Computed values

formula & space group & case & method & remark & result \\
\hline
4H-SiC & - & pair made of gallium substituting for silicon and oxygen substituting for carbon (GaSi–OC), in its lowest form at each charge & DD-r²SCAN & not checked against measurements & lowest of the three principal elastic dipole components, charge -1, Fermi level pinned to the VBM (positive = lattice dilation) -3.0 eV; intermediate principal value of the elastic dipole tensor (positive = expansive) for charge state -1, Fermi level at the VBM 10.0 eV; largest principal value of the elastic dipole tensor in charge state -1 with the Fermi level at the VBM (positive for lattice expansion) 22.7 eV \\
2H-AlN & - & pair made of beryllium substituting for aluminum and hafnium substituting for aluminum (BeAl–HfAl), in its lowest form at each charge & HSE & not checked against measurements & lowest of the three principal elastic dipole components, charge +1, Fermi level pinned to the VBM (positive = lattice dilation) 5.1 eV; intermediate principal value of the elastic dipole tensor (positive = expansive) for charge state +1, Fermi level at the VBM 5.5 eV; largest principal value of the elastic dipole tensor in charge state +1 with the Fermi level at the VBM (positive for lattice expansion) 12.9 eV \\
ordered Hf$_{0.5}$Zr$_{0.5}$O$_{2}$ & No. 7 & pair made of fluorine substituting for oxygen and lanthanum substituting for hafnium (FO–LaHf), an ordered alloy, in its lowest form at each charge & HSE & not checked against measurements & lowest eigenvalue of the elastic dipole tensor in charge state 0 (positive for lattice expansion) 15.2 eV; second-largest principal component of the elastic dipole tensor for charge state 0 (positive if the defect expands the lattice) 19.6 eV; largest principal value of the elastic dipole tensor in charge state 0 (positive for lattice expansion) 21.2 eV \\
HfSiO4 & I41/amd & interstitial Ge, in the lowest form on its migration path & r²SCAN & depends on the cell's size; a rival form or path lies close; not checked against measurements & lowest of the three principal elastic dipole components, charge +4, Fermi level pinned to the VBM (positive = lattice dilation) 20.1 eV; intermediate principal value of the elastic dipole tensor (positive = expansive) for charge state +4, Fermi level at the VBM 23.7 eV; largest principal value of the elastic dipole tensor in charge state +4 with the Fermi level at the VBM (positive for lattice expansion) 28.6 eV \\
cubic Y2O3 & Ia-3 & In on Y's site next to a vacancy of Y, in the lowest form on its migration path & GGA-PBEsol & a rival form or path lies close; not checked against measurements & lowest of the three principal elastic dipole components, charge -3, Fermi level pinned to the VBM (positive = lattice dilation) 5.0 eV; intermediate principal value of the elastic dipole tensor (positive = expansive) for charge state -3, Fermi level at the VBM 6.7 eV; largest principal value of the elastic dipole tensor in charge state -3 with the Fermi level at the VBM (positive for lattice expansion) 15.5 eV \\
theta-Al$_{2}$O$_{3}$ & - & pair made of hafnium substituting for aluminum and a hydrogen interstitial defect (Hf$_\text{Al}$–H$_\text{i}$), in its lowest form at each charge & HSE & the supercell may bias an open shell's anisotropy; not checked against measurements & lowest of the three principal elastic dipole components, charge -1, Fermi level pinned to the VBM (positive = lattice dilation) 17.4 eV; intermediate principal value of the elastic dipole tensor (positive = expansive) for charge state -1, Fermi level at the VBM 20.5 eV; largest principal value of the elastic dipole tensor in charge state -1 with the Fermi level at the VBM (positive for lattice expansion) 22.6 eV \\
polar orthorhombic HfO$_{2}$ & No. 29 & pair made of aluminum substituting for hafnium and titanium substituting for hafnium (AlHf–TiHf), in its lowest form at each charge & r²SCAN & not checked against measurements & lowest of the three principal elastic dipole components, charge -1, Fermi level pinned to the VBM (positive = lattice dilation) -15.0 eV; intermediate principal value of the elastic dipole tensor (positive = expansive) for charge state -1, Fermi level at the VBM -5.5 eV; largest principal value of the elastic dipole tensor in charge state -1 with the Fermi level at the VBM (positive for lattice expansion) 0.2 eV \\
sinoite (Si$_{2}$N$_{2}$O) & - & pair made of antisite nitrogen on the oxygen sublattice and a hydrogen interstitial defect (N$_\text{O}$–H$_\text{i}$), in its lowest form at each charge & HSE & the pair may not be bound; not checked against measurements & lowest of the three principal elastic dipole components, charge -2, Fermi level pinned to the VBM (positive = lattice dilation) 3.5 eV; intermediate principal value of the elastic dipole tensor (positive = expansive) for charge state -2, Fermi level at the VBM 7.5 eV; largest principal value of the elastic dipole tensor in charge state -2 with the Fermi level at the VBM (positive for lattice expansion) 20.9 eV \\